Calculated properties

With r²SCAN, we obtain for CaBeBCN (P4/mbm) a magnetization M of 0.00 μ_B/atom. Calculations on the Re-Os-Ir compound Re2OsIr (#25) with r²SCAN yield a magnetization M of 0.00 μ_B/atom. Calculations on the hafnium niobium indium antimonide HfNb5InSb (#25) with r²SCAN yield a magnetization M of 0.00 μ_B/atom. Calculations on CsSr2LaNi8P8 (#129) with GGA-PBEsol yield a magnetization M of 0.00 μ_B/atom. With r²SCAN, we obtain for orthorhombic BaBr2 (#62) a magnetization M of 0.00 μ_B/atom. Calculations on the lithium tantalum oxide LiTaO3 (#167) with r2SCANh yield a magnetization M of 0.00 μ_B/atom. With r2SCAN+rVV10, we obtain for the tin tungsten oxide SnWO4 (#11) a magnetization M of 0.00 μ_B/atom. Calculations on the lithium barium sulfide Li2BaS2 (#139) with r2SCAN+rVV10 yield a magnetization M of 0.00 μ_B/atom.